HSE06 on r2SCAN geometries run on low-density non-crystalline InGaZnO4 (mass density 5.53 g/cm³), Zn atom (bonded to 4 O; 3.97 Å from the defect) at interstitial H (charge +1; as a hydroxyl; nearest metals In at 2.6 Å, In at 2.6 Å, Zn at 2.8 Å, Ga at 3.0 Å and Ga at 3.0 Å) (remark: such values missed their lab check; a learned potential made the glass) finished: QCC C_Q for Zn-67 = 23.7 MHz
LAK on r2SCAN geometries run on amorphous In-Zn oxide (In:Zn = 1:3), Zn atom (bonded to 4 O; 3.23 Å from the defect) at an O vacancy (charge 0; the missing O was bonded to 2 In and 2 Zn; nearest metals In at 1.7 Å, Zn at 2.3 Å, In at 2.5 Å, Zn at 2.6 Å and Zn at 3.1 Å) (remark: such values missed their lab check; a learned potential made the glass; it may ionize in a larger cell; includes a lasting rearrangement of the glass) finished: QCC C_Q for Zn-67 = 23.5 MHz
r²SCAN run on amorphous In-Ga-Zn oxide (In:Ga:Zn = 4:2:3), Zn atom (bonded to 4 O at 1.89 to 2.12 Å), defect-free, quenched sample 3 (remark: such values missed their lab check; a learned potential made the glass) finished: QCC C_Q for Zn-67 = -26.8 MHz, ηQ = 0.78
HSE06 on r2SCAN geometries run on a-GaZnO (Ga:Zn = 1:1), Zn atom (bonded to 5 O; 3.38 Å from the defect) at interstitial H (charge -1; as a hydroxyl; nearest metals Ga at 2.4 Å, Ga at 2.5 Å, Zn at 2.5 Å, Ga at 2.7 Å and Ga at 2.9 Å) (remark: such values missed their lab check; a learned potential made the glass; metals trap two of the electrons, and in HSE06 such forms are almost never as stable as charge +1; includes a lasting rearrangement of the glass) finished: QCC C_Q for Zn-67 = -12.7 MHz
LAK on r2SCAN geometries run on amorphous In-Ga-Zn oxide (In:Ga:Zn = 1:1:2), Zn atom (neighbours O at 1.90, 1.98, 1.98 and 1.99 Å; nearest metal In at 3.01 Å; 2.33 Å from the defect) at interstitial H (charge +1; as a hydroxyl; nearest metals Zn at 2.3 Å, In at 2.6 Å, In at 2.8 Å, Ga at 2.8 Å and Zn at 3.3 Å) (remark: such values missed their lab check; a learned potential made the glass) finished: QCC C_Q for Zn-67 = 13.0 MHz, ηQ = 0.82
HSE06 on r2SCAN geometries run on amorphous In-Ga-Zn oxide (In:Ga:Zn = 3:2:1), Zn atom (bonded to 4 O and 1 H; to 5 O without the defect; 1.92 Å from the defect) at an O vacancy holding two H (charge +2; as one H on metal and a hydroxyl; the missing O was bonded to 2 In and 1 Zn; nearest metals In at 1.9 Å, Zn at 2.3 Å, In at 2.6 Å, Ga at 2.9 Å and Ga at 3.3 Å) (remark: such values missed their lab check; a learned potential made the glass) finished: QCC C_Q for Zn-67 = 23.6 MHz